Crystal, System, Theory, Remark, Result
amorphous Ga2O3, O atom (of those within 4 Å) whose 1s level changes most at an O vacancy (charge +2), r²SCAN with half a core hole, such values missed their lab check; a learned potential made the glass; some sites aren't minima in HSE06; some sites include a lasting rearrangement of the glass, "shift of the centroid of the O K-edge absorption (relative to the same atom without the defect, mean over 39 sites) -0.19 eV; shift of the centroid of the O K-edge absorption (relative to the same atom without the defect, lowest of 39 sites) -1.09 eV; shift of the centroid of the O K-edge absorption (relative to the same atom without the defect, highest of 39 sites) 0.66 eV; scatter (1σ) of the shift of the centroid of the O K-edge absorption (over 39 sites) 0.34 eV; shift of the centroid of the O K-edge absorption (relative to the same atom without the defect, mean over the 34 sites where it's bonded to 3 Ga) -0.14 eV; shift of the centroid of the O K-edge absorption (relative to the same atom without the defect, mean over the 3 sites where it's bonded to 4 Ga) -0.61 eV"
amorphous InGaZnO4 generated with a cooling rate of 3 K/ps, O atom (of those within 4 Å) whose 1s level changes most at an O vacancy (charge +2), LAK with a full core hole on r²SCAN geometries, such values missed their lab check; a learned potential made the glass; some sites aren't minima in HSE06; some sites include a lasting rearrangement of the glass, "shift of the centroid of the O K-edge absorption (relative to the same atom without the defect, mean over the 3 sites where it's bonded to 3 In) -0.11 eV; shift of the centroid of the O K-edge absorption (relative to the same atom without the defect, mean over the 3 sites where it's bonded to 1 In, 2 Ga and 1 Zn) 0.01 eV; shift of the centroid of the O K-edge absorption (relative to the same atom without the defect, mean over the 4 sites where it's bonded to 1 In, 1 Ga and 1 Zn) 0.03 eV; shift of the centroid of the O K-edge absorption (relative to the same atom without the defect, mean over the 4 sites where it's bonded to 1 In, 1 Ga and 2 Zn) -0.24 eV"